We ran RPBE//rev-vdW-DF2 on SiH overlayer on Ru(10-15) (cell cross-section 1.35 nm^2) (remark: a forced packing, past saturation) and found that its average formation energy per adsorbate at a coverage of 17.7 nm⁻², relative to gas-phase SiH4 and H2 is -0.57 eV. We ran B3LYP-D4/C-PCM on the intermediate in the aqueous cleavage of the Hf-N bond of Hf(OH)3-NH2 (a cluster model of the oxidised surface of a nitride of Hf) by HF with H3O⁺ (3 further explicit waters, etchant at 1 mol/L, its parts already together, a path on which the metal first binds the new group; at this point: with the bond whole and a new group other than water on the metal) and found that its Hf–N(leaving group) distance is 2.378 Å, its Hf–F distance to the incoming group is 1.985 Å and its ∠(new ligand–central atom–leaving group) is 84 °. We ran transition-state theory on optB88-vdW//r²SCAN+rVV10 (no better than guessing on published processes) on the initial uptake of MoCl5 after the inhibitor acetylacetone (enol) (100 Pa; a layer with a one-molecule gap in each cell wherever it stays) on bare cobalt(0001) versus amorphous SiO2, OH coverage 4.1 nm⁻² (partial pressure of the precursor: 10 Pa) (remark: r2SCAN+rVV10 missed its lab check on sticking probabilities; first steps on ideal surfaces, not a film's selectivity; one patch of a glass that a learned potential made; the slab has a lower form; this approach missed its lab check on selectivity; uptake on Co(0001) may be too high; uptake on SiO2 may be too low) and found that its decadic logarithm of the uptake rate ratio r(Co(0001))/r(SiO2) at 250 °C is 0.0, its decadic logarithm of the uptake rate ratio r(Co(0001))/r(SiO2) at 400 °C is 0.4 and its decadic logarithm of the uptake rate ratio r(Co(0001))/r(SiO2) at 550 °C is 1.0. When the 96 O atoms in amorphous InGaZnO4 cooled from the melt at 3 K/ps (quenched structure 5, no defects) is calculated with HSE06 on r²SCAN geometries (remark: such values missed their lab check; a learned potential made the glass), the average absolute nuclear quadrupole coupling constant C_Q of ¹⁷O across all sites is 3.92 MHz, the site-averaged magnitude of the ¹⁷O NMR quadrupolar coupling C_Q (50 sites with 3 metal atoms in the first coordination shell) is 4.75 MHz and the site-averaged magnitude of the ¹⁷O NMR quadrupolar coupling C_Q (45 sites with 4 metal atoms in the first coordination shell) is 3.03 MHz. When a copper-for-hafnium substitution in baddeleyite-type HfO2 (charge -2, spin 1/2, about C1 symmetry, nucleus: O with 4 Hf at 2.12 to 2.25 Å, 4.4 Å from the atom with the most spin) is calculated with r²SCAN on HSE06 geometries (remark: in a test radical the isotropic part was over 25% off the all-electron value), the isotropic ¹⁷O hyperfine constant A_iso is -3.45 MHz and the uniaxial hyperfine constant b of the oxygen-17 nucleus (A∥ = a + 2b) is -1.33 MHz. When the O-site F dopant in amorphous InGaZnO (In/Ga/Zn = 1/4/1) (relative to half a molecule each of F2 and O2, electron chemical potential at the CBM, O site originally bonded to Ga at 1.83, 1.87 and 1.97 Å) is calculated with DD-PBE0 (remark: a learned potential made the glass; not checked against measurements; one site in one model), the E_form, charge state +1 is 0.41 eV. We ran rev-vdW-DF2//r²SCAN+rVV10 on the reaction S(g) → S(surface) on initially unpassivated molybdenum (100) surface with sulfur adsorbed to an areal density of 7.6 atoms/nm² (0.79 nm^2 surface supercell) (remark: r2SCAN+rVV10 missed its lab check; r2SCAN+rVV10's magnetism here may be an artefact) and found that its mean differential reaction energy over the range from zero to this coverage is -6.20 eV. When niccolite (NiAs) ((11-20) single crystal, in-plane transport perpendicular to [0001], fully diffuse surface scattering (p = 0)) is calculated with r²SCAN + a Boltzmann size-effect model (remark: not checked against measurements; its bulk resistivity comes from a calculation that missed its lab check; the lattice has imaginary phonons at 295 K in one or more functionals), the resistivity at 295 K for a film thickness of 5 nm is 24.8 μΩ·cm, the resistivity at 295 K for a film thickness of 10 nm is 19.7 μΩ·cm and the resistivity at 295 K for a film thickness of 20 nm is 17.3 μΩ·cm. When the gas-phase dissociative ionization e⁻ + Ta(iPr)F4 → Ta(iPr)F3 + F⁺ + 2 e⁻ is calculated with r²SCAN-D4//ωB97X-D3(BJ) (remark: not checked against measurements), the minimum energy thermochemically required for the reaction at 0 K is 23.66 eV. We ran PBEsol on HSE06 geometries on a zinc-vacancy complex in Si-I (charge -1, spin 1/2, about Cs symmetry, nucleus: Si with 4 Si at 2.35 to 2.36 Å, 8.74 Å from the atom with the most spin, mean of 2 alike) (remark: the isotropic part lacks core polarization) and found that its ²⁹Si Fermi contact term is -5.86 MHz and its anisotropic HF interaction constant b for ²⁹Si (defined by A∥ = a + 2b) is -2.30 MHz. We ran PBEsol with a finer k-mesh on r²SCAN+rVV10 geometries on a shorted MIM capacitor with a wurtzite Al0.67Sc0.33N(0001) dielectric and W(110) electrodes (6 cation layers, cation-ordered alloy with the minority species in zigzag chains, body-centered cubic W strained into lattice match with the film, sharp-interface monodomain model) (remark: the same calculation in HSE06 missed its lab check; the film is so thin that its interfaces distort its middle) and found that its electron Schottky barrier height with polarization pointing away from the interface is 0.67 eV, its electron injection barrier at the electrode to which the polarization points is 1.22 eV, its hole barrier height for polarization directed away from the interface is 2.16 eV and its depth of the valence-band maximum below the electrode Fermi level (P toward the interface) is 1.60 eV. We ran rev-vdW-DF2//r²SCAN+rVV10 on the reaction Ru(tmm)(CO)3 → Ru(tmm)(CO)2* + CO (Ru(tmm)(CO)3 = tricarbonyl(trimethylenemethane)ruthenium) at a full inhibitor layer of HCOOH (bound by HCOOH + NH2* → CHO2* + NH3; 4.3 per nm²) on amorphous Si3N4 surface with 4.3 NH2 nm⁻² and 4.3 NH nm⁻² (simulation cell cross-section 1.16 nm²) (remark: not checked against measurements; an unconfirmed saddle; its edge-sharing tetrahedra may be unusually reactive; one patch of a glass that a learned potential made; the slab has a lower form) and found that its saddle-point energy relative to the isolated reactants is 1.21 eV, its activation barrier from the adsorbed state is 1.75 eV and its change in transition-state energy due to the inhibitor (inhibited − uninhibited, most favorable site on each) is 0.23 eV. When the cleavage of the Si–N bond by HF in water for the Si(CH3)(NH2)2-NHSiH3 cluster model of SiCN (associative pathway, 3 additional explicit waters, etchant concentration 1 mol/L) is calculated with ωB97M-V/C-PCM//B3LYP-D4 (remark: this method missed its lab check; the change with temperature is unreliable; probably overstates the barrier, as another protonated group would leave first; ωB97M-V's Si-N barriers are far below those from measured etch rates), the log10 of the per-bond transition state theory rate in s⁻¹ at 80 °C in 1 M etchant is 2.3. When As on O's site in bixbyite In2O3 in Ia-3 (charge +1, As relaxed off the site) is calculated with r2SCAN, the As displacement from the ideal lattice site is 0.93 Å. We ran a mean-field microkinetic model on rev-vdW-DF2 (worse than guessing on published processes) on thermal ALD of rhodium on Rh(211) with [RhCl(CO)2]2 as the precursor and B2H6 as the co-reactant (doses: 10 Pa for 2 s then 100 Pa for 10 s, with 5 s purges) (remark: this model missed its lab check; every site acts as a step edge in the model; the model has no sink for the precursor's carbon, so any that stays limits growth; saturation is unsure, as dense layers rebuild the surface; by-products leave only because the model's crowding weakens their binding; unlimited, CVD-like growth from an endless supply of gas) and found that its net Rh atom uptake per ALD cycle at 100 °C is 62 atoms/nm², its net Rh atom uptake per ALD cycle at 200 °C is 69 atoms/nm², its net Rh atom uptake per ALD cycle at 300 °C is 340 atoms/nm² and its net Rh atom uptake per ALD cycle at 400 °C is 8900 atoms/nm². When a molybdenum interstitial in wurtzite GaN in P63mc (M_tot = 3 μ_B at q = +3, M_tot = 2 μ_B at q = +2) is calculated with HSE06, the mass-weighted displacement ΔQ between charge states +3 and +2 is 2.32 amu^½ Å and the maximum ionic displacement between the +3 and +2 charge states is 0.22 Å. We ran optB88-vdW//rev-vdW-DF2 on NH2 on NH-precovered Ir(111) (5.8 NH/nm²) (cell cross-section 1.03 nm^2) (remark: the same calculation in rev-vdW-DF2 missed its lab check on clean surfaces) and found that its formation energy relative to NH3(g) and H2(g) is 0.21 eV and its adsorption energy difference from the bare surface (positive if weaker) is 0.68 eV. We ran r2SCAN on an O atom (bonded to 2 In, 1 Ga and 1 Zn at 1.86 to 2.30 Å) in amorphous multicomponent oxide with In, Ga and Zn cations in a mole ratio of 2:3:1 (quenched structure 1, no defects) (remark: such values missed their lab check; a learned potential made the glass) and found that its NQCC C_Q for ¹⁷O is -1.27 MHz and its asymmetry ηQ of the quadrupole coupling tensor is 0.47. We ran r²SCAN+rVV10 on a free-standing (-201) film of 6 cation layers cut from β (C2/m) Ga2O3 (indexed on a 12.2 × 3.0 × 5.8 Å cell, 2×1 cell, with 2 HCl taken up on each face per 45 Å² cell) (remark: not checked against measurements) and found that its average bond length d_avg in cation layer 1 from the surface (mean of both sides of the slab) is 1.972 Å, its average bond length d_avg in cation layer 2 from the surface (mean of both sides of the slab) is 1.923 Å and its average bond length d_avg in cation layer 3 from the surface (mean of both sides of the slab) is 1.932 Å. We ran ωB97M-V//ωB97X-D3(BJ) on the bimolecular gas-phase abstraction step H + AlH(CH3)2 → AlH(CH2)(CH3) + H2 and found that its Eckart tunneling coefficient of the highest-lying transition state at 100 °C is 4.3, its Eckart tunneling coefficient of the highest-lying transition state at 200 °C is 2.4, its Eckart tunneling coefficient of the highest-lying transition state at 300 °C is 1.8 and its Eckart tunneling coefficient of the highest-lying transition state at 400 °C is 1.6. When the reaction WOF4* + Zn* → WOF3* + ZnF* on the W(110) surface is calculated with harmonic transition-state theory on optB88-vdW//rev-vdW-DF2 (remark: the same calculation in rev-vdW-DF2 missed its lab check on barriers; only an estimate, as no saddle converged), the log10 of the site-normalized backward rate constant in s⁻¹ at unit coverages, 300 °C is 8.2. When wurtzite AlN in P63mc is calculated with PBEsol, the Al–N distance to the 3 nearest N neighbors is 1.89 Å, the harmonic aluminum–nitrogen stretch constant for the 3 closest nitrogen atoms is 8.8 eV/Å², the distance between Al and its 4th closest N neighbour is 1.90 Å and the Al–N stretching force constant for the 4th nearest N atom is 7.9 eV/Å². When gaseous VO(OMe)3 (name: trimethoxooxovanadium) is calculated with ωB97X-D3(BJ), the zero-point energy is 3.552 eV. We ran PBEsol on tetragonal (P42/nmc) Hf0.5Zr0.5O2 with uncompensated O vacancies on 1.56% of the O sites (in-plane cell vectors of the polar phase's (001) plane scaled by 0% biaxial strain, own orientation of lowest energy, one special quasi-random Hf16Zr16O63 cell) (remark: not checked against measurements) and found that its mean optical dielectric constant is 5.56.